First-principles data

- clean Ru(0001), MoO2Cl2 adsorbed on a full inhibitor layer of bis(dimethylamino)dimethylsilane (bound by SiMe2(NMe2)2 → SiC6H17N2* + ½ H2; 1.9 per nm²), 1.57 nm² periodic slab model: rev-vdW-DF2//r2SCAN+rVV10 (remark: not checked against measurements; it binds more strongly between the inhibitors; the adsorbed precursor is ionized, so this holds only at about one per cell) molecular adsorption energy (negative if bound) -0.83 eV
- amorphous SiO2 with 4.1 OH per nm², tricarbonyl(1,3-cyclohexadiene)ruthenium adsorbed on a full inhibitor layer of trimethoxy(propyl)silane (bound by Si(nPr)(OMe)3 + H* → SiC5H13O2* + CH4O; 2.8 per nm²), less one molecule per cell,, 1.45 nm² cell: rev-vdW-DF2//r2SCAN+rVV10 (remark: not checked against measurements; one patch of a glass that a learned potential made; the slab has a lower form) molecular adsorption energy (negative if bound) -0.66 eV
- clean Cu(111), (cyclopentadienyl)tris(dimethylamido)hafnium adsorbed on a full inhibitor layer of 2,2,6,6-tetramethyl-3,5-heptanedione (enol) (bound by Hthd → C11H19O2* + ½ H2; 1.3 per nm²), 1.48 nm² periodic slab model: rev-vdW-DF2//r2SCAN+rVV10 (remark: not checked against measurements; the inhibitors move aside, over an unknown barrier) molecular adsorption energy (negative if bound) -0.78 eV
- amorphous Al2O3 film surface with an areal OH density of 7.2/nm², MoCl5 adsorbed on a full inhibitor layer of bis(dimethylamino)dimethylsilane (bound by SiMe2(NMe2)2 + H* → SiC4H12N* + C2H7N; 1.8 per nm²), 1.11 nm² periodic slab model: r2SCAN+rVV10 (remark: not checked against measurements; it binds more strongly between the inhibitors; one patch of a glass that a learned potential made; the slab has a lower form) molecular adsorption energy (negative if bound) -0.68 eV
- bare W(110), HfCl4 adsorbed on a full inhibitor layer of C6H6 (bound by C6H6 → C6H5* + ½ H2; 2.7 per nm²), 1.48 nm² cell: r2SCAN+rVV10 (remark: not checked against measurements) molecular adsorption energy (negative if bound) -0.67 eV
- clean (100)-oriented TiN surface, tricarbonyl(trimethylenemethane)ruthenium adsorbed on a full inhibitor layer of trichloro(propyl)silane (bound by Si(nPr)Cl3 → SiC3H7Cl2* + Cl*; 1.7 per nm²), less one molecule per cell,, 1.78 nm² periodic slab model: r2SCAN+rVV10 (remark: not checked against measurements; its electronic state is in doubt) molecular adsorption energy (negative if bound) -1.28 eV
- amorphous HfO2 film surface with an areal OH density of 6.7/nm², HfI4 adsorbed on a full inhibitor layer of acetylacetone (enol) (bound by Hacac + OH* → C5H7O2* + H2O; 3.3 per nm²), 1.19 nm² periodic slab model: r2SCAN+rVV10 (remark: not checked against measurements; one patch of a glass that a learned potential made; the adsorbed precursor has a lower state, perhaps behind a barrier) molecular adsorption energy (negative if bound) -0.56 eV
- bare Mo(110), MoOF4 adsorbed on a full inhibitor layer of bis(dimethylamino)dimethylsilane (bound by SiMe2(NMe2)2 → SiC6H17N2* + ½ H2; 2.0 per nm²), 1.54 nm² cell: r2SCAN+rVV10 (remark: not checked against measurements; the inhibitors move aside, over an unknown barrier) molecular adsorption energy (negative if bound) -4.01 eV